Calculated properties

Calculations on YThN$_{2}$ (P4/mmm, No. 123) with PET-MAD-S 1.6 (machine-learned potential) yield a highest zone-centre vibration of the computed cell of 318.9 cm⁻¹ and an energy of mixing from ThN and YN in the Fm-3m structure of 50.35 meV/atom.